{"compound": "tetragonal (P42/nmc) phase of HfO2 doped with Dy on 18.8% of cation sites, with 4.69% of the O sites vacant for charge compensation", "system": "zero stress, one Hf26Dy6O61 special quasirandom structure (SQS)", "method": "LDA", "remark": "not checked against measurements; the tetragonal cell is distorted, and is tetragonal only on average; nearer to cubic than to tetragonal", "shortest edge of the pseudocubic cell [Å]": 5.060, "middle edge of the pseudocubic cell [Å]": 5.072, "longest edge of the pseudocubic cell [Å]": 5.088}
{"compound": "gas-phase dissociative electron attachment e⁻ + HfCp2H → HfCpH⁻ + Cp", "method": "B2GP-PLYP-D3(BJ)//ωB97X-D3(BJ)", "remark": "not checked against measurements; spin-contaminated", "thermochemical threshold energy at 0 K [eV]": 4.77}
{"compound": "BuOH adsorbed on amorphous HfO2 with 6.7 OH per nm²", "system": "non-dissociative adsorption, θ = 0.84 nm⁻²", "method": "RPBE-D3//r²SCAN+rVV10", "remark": "not checked against measurements; one small patch, and a learned potential made the glass", "adsorption energy (negative if bound) [eV]": -1.16}
{"compound": "hydrogen-terminated silicon (110) with one Si-H bond per top-layer atom", "system": "etch step (*Si)SiF3 + HF(g) + HF(g) → *SiH + HF(g) + SiF4(g) (HF breaking the last Si-Si back bond, with a second HF as the proton's relay; once the site has reacted with 2 HF), computational cell spanning 1.25 nm² in the surface plane", "method": "r²SCAN+rVV10", "zero-point correction to the activation barrier (from the adsorbed state) [eV]": -0.18, "zero-point correction to the transition-state energy (relative to the separated reactants) [eV]": -0.04, "zero-point correction to the co-adsorption energy of both molecules before reaction [eV]": 0.14}